1. bixbyite In2O3, beryllium on the indium site, charge +1, spin 1, on the In site with 6 O at a mean 2.19 Å, about C1 symmetry, nucleus: In with 6 O at 2.11 to 2.25 Å, 2.25 Å from the atom with the most spin: DD-PBE0 on HSE06 geometries (remark: a lower, rearranged state exists; the isotropic part lacks core polarization) isotropic ¹¹⁵In hyperfine coupling a -30.7 MHz, axial ¹¹⁵In hyperfine coupling b (A∥ = a + 2b) -1.10 MHz